First-principles data

Compound & Symmetry & Method & Effective mass of holes at an angle of 7° to [111] [m0] & Effective mass of holes at an angle of 23° to [01$\bar{1}$] [m0] & m$_h$* (21° from a*) [m0] \\
\hline
C$_{26}$H$_{28}$Cl$_2$CuN$_4$Se$_4$ & #2 & r2SCAN+rVV10 & 8.0 & 23 & 39 \\